Simulation summary

| formula | space group | system | method | remark | result | experiment |
|---|---|---|---|---|---|---|
| RhTe2 (rhodium ditelluride) | Pa-3, No. 205 | - | AM05 | - | density of states within about 0.4 eV of the Fermi energy 0.642 states/eV per atom | - |
| Mn2CoNi | Pmmm, No. 47 | - | DFT (PBEsol) | - | density of states within about 0.4 eV of the Fermi energy 1.271 states/eV per atom; maximum local spin moment 2.141 Bohr magnetons | - |
| Hf2Se3Te | P-3m1, No. 164 | - | DFT (PBE) | - | density of states within about 0.4 eV of the Fermi energy 0.157 states/eV per atom | - |
| HfW2TiO8 | Pmmm, No. 47 | biaxially strained by -1.6% in the (010) plane | DFT (PBE) | - | density of states within about 0.4 eV of the Fermi energy 0.574 states/eV per atom; total energy per atom referenced to zero strain 10.32 meV atom⁻¹; direction-averaged in-plane stress σip (positive for tension) -9.073 GPa | - |
| Ti2IrNiSi2 | Pmn2_1, No. 31 | biaxially strained by -1.5% in the (100) plane | DFT (PBEsol) | - | density of states within about 0.4 eV of the Fermi energy 0.642 states/eV per atom; total energy per atom referenced to zero strain 6.555 meV atom⁻¹; direction-averaged in-plane stress σip (positive for tension) -5.028 GPa | - |
| Mn3Pt | P-4m2, No. 115 | - | r2SCAN meta-GGA | - | density of states within about 0.4 eV of the Fermi energy 0.545 states/eV per atom; maximum local spin moment 3.775 Bohr magnetons | Mn3Pt (phase not stated): ordered moment 3 μB (for Mn, 77 K, atomically ordered) |
| ZrTiN2 | C2/m, No. 12 | ordered, space group R-3m | r2SCAN meta-GGA | - | density of states within about 0.4 eV of the Fermi energy 0.384 states/eV per atom; total-energy difference E − E(ordered C2/m) -1.158 meV atom⁻¹ | - |
| TiVO4 | P2_1/c, No. 14 | +1.5% (001) biaxial strain, out-of-plane dimension fixed | DFT-LDA | doubtful | density of states within about 0.4 eV of the Fermi energy 0.462 states/eV per atom; spin polarisation near the Fermi level 62.23 % | - |
| HfTi3AlN3 | P-6m2 | -2% uniaxial strain along [11-20] | DFT (PBE) | - | density of states within about 0.4 eV of the Fermi energy 0.269 states/eV per atom | - |
| MnFe2Ga | I4/mmm | - | DFT-LDA | - | density of states within about 0.4 eV of the Fermi energy 0.944 states/eV per atom; maximum local spin moment 2.168 Bohr magnetons | - |
| WMo2VS8 | P-6m2, No. 187 | - | DFT-LDA | - | density of states within about 0.4 eV of the Fermi energy 0.209 states/eV per atom; maximum local spin moment 0.013 Bohr magnetons | - |
| YFeNi4Se8 | F-43m, No. 216 | - | DFT (PBE) | - | density of states within about 0.4 eV of the Fermi energy 0.606 states/eV per atom; spin polarisation near the Fermi level 33.48 %; maximum local spin moment 2.886 Bohr magnetons | - |